DFT results

At the DFT (r2SCAN) level, a nickel atom occupying a magnesium lattice site (NiMg) in sellaite (magnesium fluoride) (remark: this charge state isn't settled) shows a nearest-neighbor Ni-F distance (charge state 0) of 2.00 Å, an off-center distance of the Ni dopant, charge state 0 of 0.00 Å, a nearest-neighbor Ni-F distance (charge state -1) of 2.04 Å and an off-center distance of the Ni dopant, charge state -1 of 0.00 Å.